Computed values

DFT (r2SCAN) run on AlN (space group Fm-3m), +2.4% shear strain between [110] and [001] finished: energy relative to the unstrained structure = 5.011 meV atom⁻¹, shear component of the stress tensor = 8.149 GPa
DFT (r2SCAN) run on BeSe (space group P42/mnm), +2% axial strain along [001] at fixed cross-section finished: energy relative to the unstrained structure = 3.423 meV atom⁻¹, uniaxial normal stress (compression negative) = 3.057 GPa
rigid-ion Morse (force field) run on high-temperature hexagonal BaAl2O4, sheared by +5.4% between the [1-100] and [0001] axes finished: energy relative to the unstrained structure = 1.339 meV atom⁻¹, shear component of the stress tensor = 0.969 GPa
hybrid DFT (HSE06) run on ordered CdSnAs0.5Sb1.5 (space group C2), +3% axial strain along [100] at fixed cross-section finished: energy relative to the unstrained structure = 6.262 meV atom⁻¹, uniaxial normal stress (compression negative) = 2.037 GPa